Calculated properties

Crystal & Space group & Method & Computed electronic band gap [eV] \\
\hline
CaCdAsH & R$\bar{3}$m & hybrid DFT (HSE06) & 1.65 \\